First-principles data

Q: What does r²SCAN+U give for Fe2Mn3O24P6Ti (P1, no. 1)?
A: The average volume per atom is 12.0 Å^3/atom.

Q: What does r2SCAN give for ordered In0.5Ga3.5Sn (Cmmm, no. 65)?
A: The spectral width of the indefinite-permittivity range is 0.00 eV and the average interband ε₂ between 800 and 2500 nm is 93.

Q: What does r²SCAN+rVV10 give for CdCsI6Y (P312, no. 149)?
A: The mean Bader atomic volume of cesium is 40.9 Å^3, the mean Bader atomic volume of yttrium is 15.9 Å^3, the mean Bader atomic volume of cadmium is 18.7 Å^3 and the mean Bader atomic volume of iodine is 52.8 Å^3.

Q: What does r²SCAN+rVV10 give for the 151Eu Mössbauer spectrum of Eu8(CN)(CN2)3I9 (P3m1)?
A: The mean isomer shift δ with respect to EuF3 is -13.1 mm/s.